{"compound": "hexagonal ThHg2", "space_group": "P6_3/mmc", "system": "(10-12) surface", "method": "r2SCAN", "γ_surf [J m⁻²]": 1.03}
{"compound": "cubic La3Ni4Ga4", "space_group": "I-43m", "system": "(211) surface", "method": "r2SCAN", "γ_surf [J m⁻²]": 1.25}
{"compound": "tetragonal Hf2ZnSb3", "space_group": "P-4m2", "system": "(111) surface", "method": "r2SCAN", "γ_surf [J m⁻²]": 0.94}
{"compound": "CuAl2O4 spinel", "system": "(100) surface", "method": "r2SCAN", "remark": "may be polar", "γ_surf [J m⁻²]": 1.47}
{"compound": "orthorhombic Ba2Ag5Zn5", "space_group": "Amm2", "system": "(012) surface", "method": "r²SCAN+rVV10", "remark": "perhaps lowered by a distortion", "γ_surf [J m⁻²]": 0.98}
{"compound": "monoclinic Cd16Be7MoO24", "space_group": "Pm", "system": "(010) surface", "method": "r2SCAN", "γ_surf [J m⁻²]": 0.77}
{"compound": "Nd3Ir", "space_group": "Pnma", "system": "(031) surface", "method": "r2SCAN", "γ_surf [J m⁻²]": 0.87}
{"compound": "orthorhombic Sr3P4", "space_group": "Fdd2", "system": "(010) surface", "method": "r²SCAN+rVV10", "γ_surf [J m⁻²]": 0.73}
{"compound": "trigonal HfSeS", "space_group": "P3m1", "system": "(10-13) surface", "method": "r²SCAN+rVV10", "γ_surf [J m⁻²]": 0.54}
{"compound": "orthorhombic perovskite YScO3", "system": "(100) surface", "method": "r2SCAN", "γ_surf [J m⁻²]": 1.43}
{"compound": "Ca3Au3In", "space_group": "Pnma", "system": "(511) surface", "method": "r2SCAN", "γ_surf [J m⁻²]": 0.82}
{"compound": "tetragonal TlAg2GaTe4", "space_group": "I-4", "system": "(101) surface", "method": "r²SCAN+rVV10", "remark": "may be polar", "γ_surf [J m⁻²]": 0.45}
{"compound": "monoclinic Zr4AsTe5", "space_group": "C2/m", "system": "(001) surface", "method": "r²SCAN+rVV10", "γ_surf [J m⁻²]": 0.48}
{"compound": "orthorhombic TiNbOs", "space_group": "Cmcm", "system": "(010) surface", "method": "r2SCAN", "γ_surf [J m⁻²]": 2.93}
{"compound": "ZrAsTe", "space_group": "Immm", "system": "(010) surface", "method": "r²SCAN+rVV10", "γ_surf [J m⁻²]": 0.58}
{"compound": "monoclinic Hg2Ge2As3P", "space_group": "C2", "system": "(201) surface", "method": "r²SCAN+rVV10", "γ_surf [J m⁻²]": 0.63}
{"compound": "rhombohedral Zr3N2", "space_group": "R-3c", "system": "(10-14) surface", "method": "PBEsol", "γ_surf [J m⁻²]": 2.36}
{"compound": "BaAg2", "space_group": "P6/mmm", "system": "(0001) surface", "method": "r2SCAN", "γ_surf [J m⁻²]": 0.69}
{"compound": "MgZn2-type YRe2", "system": "(0001) surface", "method": "r²SCAN+rVV10", "γ_surf [J m⁻²]": 2.51}
{"compound": "trigonal K2TeO3", "space_group": "P-3", "system": "(10-11) surface", "method": "r2SCAN", "remark": "perhaps lowered by a distortion", "γ_surf [J m⁻²]": 0.29}
{"compound": "YMg2Si2", "space_group": "P-3m1", "system": "(10-12) surface", "method": "r2SCAN", "γ_surf [J m⁻²]": 0.85}
{"compound": "tau-boride Hf2Ni21B6", "system": "(111) surface, no spin", "method": "PBEsol", "γ_surf [J m⁻²]": 2.58}
{"compound": "orthorhombic Ti12SnSb3", "space_group": "Pmmm", "system": "(013) surface", "method": "r2SCAN", "γ_surf [J m⁻²]": 1.66}
{"compound": "monoclinic PbTi2O6", "space_group": "C2/m", "system": "(20-1) surface", "method": "r²SCAN+rVV10", "γ_surf [J m⁻²]": 1.17}
{"compound": "monoclinic W2N3", "space_group": "Cm", "system": "(13-2) surface", "method": "r²SCAN+rVV10", "γ_surf [J m⁻²]": 2.95}
{"compound": "rhombohedral Mg4Zn12TeS15", "space_group": "R3m", "system": "(10-11) surface", "method": "r2SCAN", "γ_surf [J m⁻²]": 0.50}
{"compound": "hexagonal Zr2RuAl3", "space_group": "P6_3/mmc", "system": "(10-10) surface", "method": "r2SCAN", "γ_surf [J m⁻²]": 1.72}
{"compound": "inverse spinel MgGa2O4", "space_group": "Imma", "system": "(010) surface", "method": "r2SCAN", "γ_surf [J m⁻²]": 1.85}
{"compound": "tetragonal TmNi2Ge2", "space_group": "I4/mmm", "system": "(001) surface, no spin", "method": "r2SCAN", "γ_surf [J m⁻²]": 1.51}
{"compound": "α-Cs2MoO4", "system": "(010) surface", "method": "r2SCAN", "γ_surf [J m⁻²]": 0.24}
{"compound": "monoclinic SrPd2Bi2", "space_group": "P2_1/m", "system": "(100) surface", "method": "r²SCAN+rVV10", "γ_surf [J m⁻²]": 0.76}
{"compound": "orthorhombic PbAl2S4", "space_group": "Cccm", "system": "(001) surface", "method": "r2SCAN", "γ_surf [J m⁻²]": 0.24}